Compound  System  Functional  Remark  Result
RuCpEt(CO)2 adsorbed on Si(100)-(2×1), with one H on each dimer atom  undissociated, 0.85 molecules/nm²  r²SCAN+rVV10  -  net atoms-in-molecules (Bader) charge on the adsorbate -0.02 e; shift in the local vacuum level above the surface upon adsorption -0.29 eV
BC on Mo(110)  -  rev-vdW-DF2  -  net QTAIM charge on the adsorbate -1.32 e; change in work function due to adsorption of one adsorbate per 1.12 nm² 0.16 eV; wavenumber of the stiffest harmonic adsorbate mode 1186 cm^-1
cyclo[C(CH2CH3)CH2CH2CH2CH2] adsorbed on Rh(211)  -  rev-vdW-DF2  -  net QTAIM charge on the adsorbate 0.03 e; change in work function due to adsorption of one adsorbate per 1.07 nm² -1.01 eV; wavenumber of the stiffest harmonic adsorbate mode 3009 cm^-1
CH3NCH on Ru(0001)  -  rev-vdW-DF2  -  net QTAIM charge on the adsorbate -0.46 e; change in work function due to adsorption of one adsorbate per 1.02 nm² -0.73 eV; wavenumber of the stiffest harmonic adsorbate mode 3008 cm^-1
Cr(CO)6 on the (0001) face of low-quartz SiO2 bearing 9.7 geminal silanol groups per nm²  undissociated, 0.70 molecules/nm²  r²SCAN+rVV10  -  net atoms-in-molecules (Bader) charge on the adsorbate -0.01 e; shift in the local vacuum level above the surface upon adsorption -0.05 eV
acetylacetone (enol) adsorbed on fluorinated monoclinic HfO2(-111), with 18.3 F per nm²  undissociated, 0.76 molecules/nm²  r²SCAN+rVV10  the surface is metastable, as it has a lower form; a bond of the surface opens  net atoms-in-molecules (Bader) charge on the adsorbate 0.23 e; shift in the local vacuum level above the surface upon adsorption -2.11 eV
CHC adsorbed on Al-terminated γ-TiAl(110)  -  rev-vdW-DF2  -  net QTAIM charge on the adsorbate -2.66 e; change in work function due to adsorption of one adsorbate per 1.37 nm² -0.13 eV; wavenumber of the stiffest harmonic adsorbate mode 2967 cm^-1
CCC on the mixed nickel/silicon-terminated NiSi (111) surface  -  rev-vdW-DF2  -  net QTAIM charge on the adsorbate -3.10 e; change in work function due to adsorption of one adsorbate per 1.16 nm² 0.02 eV; wavenumber of the stiffest harmonic adsorbate mode 1223 cm^-1
Ti(N(CH3)2)2(NH2)Cl adsorbed on N/Ti-terminated TiN(100)  -  rev-vdW-DF2  -  net QTAIM charge on the adsorbate -0.70 e; change in work function due to adsorption of one adsorbate per 1.07 nm² 0.00 eV; wavenumber of the stiffest harmonic adsorbate mode 3470 cm^-1
incoming H atom adsorbed on Ir(111) with 21.3 B per nm² already on the surface  lateral cell area: 1.03 nm²  rev-vdW-DF2  the surface itself rearranges; the search may have missed a lower arrangement of the layer  net QTAIM charge on the adsorbate -0.52 e; ΔWF on adsorption 0.05 eV; wavenumber of the stiffest harmonic adsorbate mode 2502 cm^-1
CH3C(O)2CHC(CH3)O on Ni(111)  -  rev-vdW-DF2  some starts fell apart, so it may be short-lived  net QTAIM charge on the adsorbate -1.57 e; change in work function due to adsorption of one adsorbate per 0.85 nm² -0.91 eV; wavenumber of the stiffest harmonic adsorbate mode 3037 cm^-1
adsorbed CHOH on the Si termination of C49-TiSi2(021) (indexed with a < c < b)  -  rev-vdW-DF2  -  net QTAIM charge on the adsorbate -1.11 e; change in work function due to adsorption of one adsorbate per 1.36 nm² -0.19 eV; wavenumber of the stiffest harmonic adsorbate mode 3388 cm^-1